DFT results

Compound & Symmetry & Functional & Result \\
\hline
tetragonal Bi3Ba6O2 & I4/mmm, No. 139 & r2SCAN+rVV10 & permittivity at 633 nm (ε1) 8.2; permittivity at 633 nm (ε2) 2.5 \\
triclinic VSb4O12 & P1, No. 1 & r2SCAN+U & elastic constant (C11) 218 GPa; elastic constant (C12) 99.9 GPa; elastic constant (C13) 48.7 GPa; elastic constant (C22) 255 GPa; elastic constant (C23) 56.3 GPa; elastic constant (C33) 252 GPa \\